First-principles data

| Crystal | Symmetry | Case | Method | Remark | Result |
|---|---|---|---|---|---|
| amorphous InGaZnO_x (In/Ga/Zn molar ratio 2/3/1) | - | O atom (neighbours Ga at 1.94 Å (which has 5 O), In at 2.12 Å (6 O), Ga at 2.14 Å (5 O), In at 2.25 Å (5 O); 3.74 Å from the defect) at an O vacancy holding one H (charge +1; as H on metal; the missing O was bonded to 1 In and 2 Ga; nearest metals Ga at 1.8 Å, In at 2.2 Å, Ga at 2.5 Å, Ga at 3.4 Å and Ga at 3.8 Å) | r2SCAN meta-GGA | not checked against measurements; a learned potential made the glass; without the cell's charged background, about 0.2 eV higher per unit of positive charge; with the core hole its sign may differ | O 1s BE shift (initial state only) vs. mean O BE of the defect-free film -0.09 eV; initial-state O 1s core-level shift (CLS) from the same atom's binding energy in the pristine structure -0.54 eV |
| the reaction SiF2I2* → SiFI2* + F* on Co/Si-terminated CoSi2(110) | - | - | harmonic transition-state theory on RPBE//rev-vdW-DF2 | the path may rise further; only an estimate, as no saddle converged | 300 °C reverse rate constant per site at unit coverages, log10(k/s⁻¹) 5.9; log10 of the reaction probability per gas-surface collision at 300 °C -7.4 |
| fluorinated wurtzite ZnO (10-10) surface with an F coverage of 11.9 nm⁻² | - | ligand transfer F* + Ga(CH3)3 → CH3* + GaF(CH3)2, which hands CH3 to a top Zn atom (originally bonded to 4 F and 1 O), surface unit cell of 1.34 nm² | rev-vdW-DF2//r2SCAN+rVV10 | not checked against measurements; the surface is metastable, as it has a lower form | energy of the most strongly bound state found relative to the separated reactants -1.26 eV; reaction energy from the most strongly bound state found to the separated products 1.40 eV |
| diamond cubic Si | - | Sb_Si–N_i center, most favourable atomic arrangement for each defect charge | HSE06 hybrid DFT | - | shift of the defect formation energy on -1.5% hydrostatic volume change, q = +1, Fermi level pinned at the valence band maximum 158 meV; shift of the defect formation energy on +1.5% hydrostatic volume change, q = +1, Fermi level pinned at the valence band maximum -154 meV; E_f(ε) − E_f(0) for charge state q = +1 with E_F at the VBM, biaxial strain ε = -2% in the (001) plane, most favorable orientation 1 meV; E_f(ε) − E_f(0) for charge state q = +1 with E_F at the VBM, biaxial strain ε = +2% in the (001) plane, most favorable orientation -263 meV; E_form(ε = -1%) − E_form(ε = 0), uniaxial σ ∥ [110], q = +1, E_F = E_V, lowest-energy orientation -8 meV; E_form(ε = +1%) − E_form(ε = 0), uniaxial σ ∥ [110], q = +1, E_F = E_V, lowest-energy orientation -67 meV |
| polar orthorhombic HfO2 | Pca2_1 | Zr_Hf–Zr_Hf center, charge -1, spin 1/2, about C1 symmetry, nucleus: Zr with 7 O at 2.08 to 2.27 Å, part of the defect and with the most spin | DD-PBE0 on HSE06 geometries | the electron may be partly the host's own | site spin magnetisation (Voronoi-cell integration) 0.305 electrons |
| CH3Br adsorbed on Si-terminated HfSi(210) (axes b < c < a) | - | - | optB88-vdW//rev-vdW-DF2 | the same calculation in rev-vdW-DF2 missed its lab check | adsorption energy (negative values indicate binding) -0.90 eV; formation energy referenced to gas-phase CH4, HBr and H2 -0.17 eV |
| amorphous In-Ga oxide (In:Ga = 1:5) | - | Ga atom (with a share of the trapped electrons; neighbours O at 1.89, 1.91 and 1.92 Å; nearest metal Ga at 2.44 Å; 4.76 Å from the defect) at interstitial H (charge -1; as a hydroxyl; nearest metals Ga at 2.2 Å, In at 2.6 Å, Ga at 2.8 Å, Ga at 2.8 Å and Ga at 3.1 Å) | r2SCAN meta-GGA | such values missed their lab check; a learned potential made the glass; metals trap two of the electrons, and in HSE06 such forms are almost never as stable as charge +1; includes a lasting rearrangement of the glass | ⁷¹Ga QCC (C_Q) -29.2 MHz; quadrupolar asymmetry 0.16 |
| amorphous InGaZnO_x (In/Ga/Zn molar ratio 1/4/1) | - | Ga atom (bonded to 4 O; 3.40 Å from the defect) at interstitial H (charge -1; as H on metal; nearest metals Ga at 1.6 Å, Zn at 2.7 Å, Ga at 3.1 Å, Ga at 3.2 Å and Zn at 3.3 Å) | r2SCAN meta-GGA | not checked against measurements; a learned potential made the glass; usually not the lowest form at this charge; without the cell's charged background, about 0.2 eV higher per unit of positive charge; with the core hole its sign may differ | Ga 1s BE shift (initial state only) vs. mean Ga BE of the defect-free film 0.01 eV; initial-state Ga 1s core-level shift (CLS) from the same atom's binding energy in the pristine structure -0.26 eV |
| Sb atom inserted into amorphous Ni55W45 | - | relaxed from the largest voids, site-averaged | PBEsol on r2SCAN geometries | not checked against measurements; a learned potential made the glass | solution energy with bulk antimony as the reference state 0.65 eV; transition-state solution energy for the easiest hop, relative to bulk antimony 2.54 eV |
| Na atom inserted into amorphous Ni55W45 | - | relaxed from the largest voids, site-averaged | PBEsol on r2SCAN geometries | the same calculation in r2SCAN missed its lab check; a learned potential made the glass; single hops understate the barrier to diffusion | lowest single-hop migration barrier 1.90 eV |
| amorphous In-Zn oxide (In:Zn = 1:2) | - | O atom (bonded to 1 In and 3 Zn; 2.91 Å from the defect) at an O vacancy holding one H (charge +1; as H on metal; the missing O was bonded to 4 Zn; nearest metals Zn at 1.8 Å, Zn at 1.8 Å, Zn at 2.0 Å, Zn at 2.4 Å and Zn at 3.1 Å) | r2SCAN meta-GGA | not checked against measurements; a learned potential made the glass; without the cell's charged background, about 0.2 eV higher per unit of positive charge; with the core hole its sign may differ | O 1s BE shift (initial state only) vs. mean O BE of the defect-free film 0.36 eV; initial-state O 1s core-level shift (CLS) from the same atom's binding energy in the pristine structure 0.08 eV |
| AlCl3 adsorbed on Al/Ni-terminated NiAl(110) precovered with 3.7 (Cp) per nm² | - | 1.64 nm² cell | rev-vdW-DF2 | an adsorbed state may be short-lived | net adsorbate charge (Bader partitioning of the electron density) -0.07 e; work function shift upon adsorption 1.07 eV; highest-frequency harmonic mode of the adsorbate 522 cm⁻¹ |